Formula  Space group  Case  Method  Result
ScAgCuIn (110) surface  F-43m  6.9 Å thin film  DFT-HSE06  electronic DOS in a window of about ±0.2 eV centered on the Fermi energy 0.490 states/eV per atom
BaIrPdIn2 (100) surface  P4/nmm  7.0 Å thin film  vdW-DF2  electronic DOS in a window of about ±0.2 eV centered on the Fermi energy 0.668 states/eV per atom
La4AuAg2Ga (11-20) surface  R-3m  7.9 Å thin film  sX-LDA  electronic DOS in a window of about ±0.2 eV centered on the Fermi energy 1.017 states/eV per atom
CaPdAuAg  I-4m2  -  optB88-vdW  electronic DOS in a window of about ±0.2 eV centered on the Fermi energy 0.261 states/eV per atom; average electron speed at the Fermi level 8.918 10⁵ m/s
AgSnCrSe3 (010) surface  Cmcm  7.2 Å thin film  DFT-PBEsol  electronic DOS in a window of about ±0.2 eV centered on the Fermi energy 0.263 states/eV per atom; spin polarization ratio near the Fermi energy 94.77 %; max. atomic spin moment m_s 2.897 μ_B
LaIrPtSi2 (100) surface  P4/nmm  8.4 Å thin film  mBEEF  electronic DOS in a window of about ±0.2 eV centered on the Fermi energy 0.576 states/eV per atom
GdAu2In (110) surface  Fm-3m  7.3 Å thin film  DFT-PBEsol  electronic DOS in a window of about ±0.2 eV centered on the Fermi energy 0.783 states/eV per atom; spin polarization ratio near the Fermi energy -27.18 %; max. atomic spin moment m_s 6.960 μ_B
MgSc3In2  -  (110) film, about 8 Å thick, with Tl for the outermost In  DFT (LDA)  electronic DOS in a window of about ±0.2 eV centered on the Fermi energy 1.401 states/eV per atom
La2CuSi (11-20) surface  R3m  6.3 Å thin film  DFT-PBEsol  electronic DOS in a window of about ±0.2 eV centered on the Fermi energy 0.880 states/eV per atom
Co3Ga  I4/mmm  -  MGGAC  electronic DOS in a window of about ±0.2 eV centered on the Fermi energy 0.534 states/eV per atom; average electron speed at the Fermi level 3.580 10⁵ m/s; spin polarization ratio near the Fermi energy -34.98 %; max. atomic spin moment m_s 1.663 μ_B
LaCu2P2  I4/mmm  -  DFT-PBEsol  electronic DOS in a window of about ±0.2 eV centered on the Fermi energy 0.328 states/eV per atom
Ir2PdGa3  P4/mmm  (101) surface, 11.2 Å film  r2SCAN+SOC  electronic DOS in a window of about ±0.2 eV centered on the Fermi energy 0.352 states/eV per atom
dicalcium cuprate  Immm  -  HSEsol  electronic DOS in a window of about ±0.2 eV centered on the Fermi energy 0.086 states/eV per atom
BaPtNiAl5 (100) surface  Imm2  8.2 Å thin film  mBEEF  electronic DOS in a window of about ±0.2 eV centered on the Fermi energy 0.558 states/eV per atom
CoPdNi2  I-4m2  -  DFT-PBEsol  electronic DOS in a window of about ±0.2 eV centered on the Fermi energy 1.240 states/eV per atom; average electron speed at the Fermi level 2.695 10⁵ m/s; spin polarization ratio near the Fermi energy -74.14 %; isotropic shear modulus μ (Hill approximation) 99.48 GPa; isotropic Young's modulus in the Voigt–Reuss–Hill (VRH) scheme 259.4 GPa; second-order elastic constant C11 298.8 GPa
CaLa2Pd  Pnma  (001) surface, 9.6 Å film  DFT-r2SCAN  electronic DOS in a window of about ±0.2 eV centered on the Fermi energy 1.274 states/eV per atom
TiPtAuCu  I-4m2  (100) surface, 9.7 Å film  r2SCAN+SOC  electronic DOS in a window of about ±0.2 eV centered on the Fermi energy 0.689 states/eV per atom
Hf2ZnC  Cmcm  (001) surface, 6.7 Å film  DFT-HSE06  electronic DOS in a window of about ±0.2 eV centered on the Fermi energy 0.305 states/eV per atom
Sr2Ca2Mg (110) surface  I4/mmm  5.9 Å thin film  optB88-vdW  electronic DOS in a window of about ±0.2 eV centered on the Fermi energy 1.153 states/eV per atom
La3Al4Ge2  C2/m  (010) surface, 8.6 Å film  DFT-HSE06  electronic DOS in a window of about ±0.2 eV centered on the Fermi energy 0.410 states/eV per atom
Hf2VTe6  C2/m  freestanding sheet, layer count 1  DFT-PBEsol  electronic DOS in a window of about ±0.2 eV centered on the Fermi energy 0.561 states/eV per atom; spin polarization ratio near the Fermi energy 72.19 %; max. atomic spin moment m_s 1.534 μ_B
RhAl3 (0001) surface  P63/mmc  11.6 Å thin film  rev-vdW-DF2  electronic DOS in a window of about ±0.2 eV centered on the Fermi energy 0.540 states/eV per atom
Y2Sb (100) surface  I4/mmm  6.6 Å thin film  DFT-r2SCAN  electronic DOS in a window of about ±0.2 eV centered on the Fermi energy 1.150 states/eV per atom
ordered WSe0.5Te1.5  Pm  freestanding sheet, 4 layers thick  r2SCAN-L  electronic DOS in a window of about ±0.2 eV centered on the Fermi energy 0.182 states/eV per atom
InSnSb  R3m  (11-20) surface, 6.3 Å film  r2SCAN+SOC  electronic DOS in a window of about ±0.2 eV centered on the Fermi energy 0.162 states/eV per atom
Sr4Ag  I4/m  -  DFT-PBEsol  electronic DOS in a window of about ±0.2 eV centered on the Fermi energy 1.255 states/eV per atom; second-order elastic constant C11 20.61 GPa; second-order elastic constant C12 14.98 GPa; second-order elastic constant C13 10.07 GPa; second-order elastic constant C33 31.57 GPa; second-order elastic constant C44 6.48 GPa
U2Ni2Sn (100) surface  P4/mbm  6.7 Å thin film  DFT (LDA)  electronic DOS in a window of about ±0.2 eV centered on the Fermi energy 2.231 states/eV per atom; spin polarization ratio near the Fermi energy 38.20 %; max. atomic spin moment m_s 0.993 μ_B
Ti2Ge (001) surface  I4/mmm  7.1 Å thin film  TM  electronic DOS in a window of about ±0.2 eV centered on the Fermi energy 1.460 states/eV per atom
TiRhAs  P-62m  -  r2SCAN+SOC  electronic DOS in a window of about ±0.2 eV centered on the Fermi energy 0.542 states/eV per atom
Ti5Sb  Cmmm  -  DFT (LDA)  electronic DOS in a window of about ±0.2 eV centered on the Fermi energy 1.194 states/eV per atom
IrCo2Al  -  (110) surface slab, about 7 Å thick, with copper in place of the outermost aluminum  DFT-HSE06  electronic DOS in a window of about ±0.2 eV centered on the Fermi energy 0.235 states/eV per atom; spin polarization ratio near the Fermi energy 4.52 %; max. atomic spin moment m_s 2.127 μ_B
ZrIrNiAl  F-43m  (110) surface, 6.6 Å film  BEEF-vdW  electronic DOS in a window of about ±0.2 eV centered on the Fermi energy 0.597 states/eV per atom